Computed values

According to transition-state theory on rev-vdW-DF2//r²SCAN+rVV10, the reaction RuO4 → RuO4* (with its Ru=O added across a bond of the surface's Si, which opens) on amorphous SiO2 surface with a Si-CH3 density of 4.1 nm⁻² (in-plane cell area 1.45 nm², pressure of the gas 10 Pa) (remark: this method missed its lab check on sticking probabilities; a lower, reacted state exists; may include the release of crowding strain; one patch of a glass that a learned potential made; the product can fall back, so it assumes a further step that takes 1 s; the slab may have a lower form; with estimated vibrations) has a log10(r_net / s⁻¹) per site at 150 °C, competing reactions neglected of -20.1, a log10(r_net / s⁻¹) per site at 250 °C, competing reactions neglected of -18.6, a log10(r_net / s⁻¹) per site at 350 °C, competing reactions neglected of -17.6 and a log10(r_net / s⁻¹) per site at 450 °C, competing reactions neglected of -16.9.